Simulation summary

monoclinic Pt5Cu (C2/m), (1 0 0)-oriented surface, 5.8 Å thin film | HSE | work function φ 5.8 eV
hexagonal NbAu2 (P6/mmm), Ge on the Nb site (GeNb), sublattice concentration 1/9 | r²SCAN | density of states within about 0.4 eV of the Fermi energy 0.452 states/eV per atom
In2MnHf2S6 (C2/m) | HSE | net spin moment 0.5 Bohr magnetons per atom
tetragonal Zr4CrZn3 (P4/mmm), (1 1 0)-oriented surface, 11.6 Å thin film | GGA-PBEsol | net spin moment 0.1 Bohr magnetons per atom
tetragonal Fe6Co4PtNi (P4mm), Ir on the Co site (IrCo) (site 1 of 4), dopant: Ir, 25% | HSE | density of states within about 0.4 eV of the Fermi energy 0.270 states/eV per atom | degree of spin polarisation around EF -25.07 % | cell spin magnetic moment 27.88 μ_B | largest on-site spin moment 3.534 μ_B
trigonal BaMoSbO6 (P312), (11-20)-oriented surface, 8.1 Å thin film | r²SCAN+D3(BJ)-ATM | work function φ 7.1 eV
tetragonal ZrPd6Zn (P4/mmm), neutral Zr vacancy (VZr), periodic cell with 32 atoms | r²SCAN+D3(BJ) | density of states within about 0.4 eV of the Fermi energy 0.729 states/eV per atom
triclinic Co4Pt6Ni2CuAu3 (P1) | MACE-MPA-0 (machine-learned potential) | volume per atom 14 A^3/atom
orthorhombic MgSeO3 (magnesium selenite) (Pnma), P on the O site (PO) (site 2 of 2), sublattice concentration 1/24 | TM | cell spin magnetic moment 1 μ_B | largest on-site spin moment 0.319 μ_B
tetragonal V2MoAu (P4/nmm), (0 0 1)-oriented surface, 12.3 Å thin film | HSE03 | density of states within about 0.2 eV of the Fermi energy 0.608 states/eV per atom
monoclinic Ca2ZrSnN4 (P2/m) | MACE-MPA-0 (machine-learned potential) | formation energy -1.0 eV atom⁻¹
Co3N (P6322), As substituting for N, 1 in 6 | r²SCAN+rVV10 | density of states within about 0.4 eV of the Fermi energy 0.852 states/eV per atom | degree of spin polarisation around EF -47.84 % | cell spin magnetic moment 23.66 μ_B | largest on-site spin moment 1.413 μ_B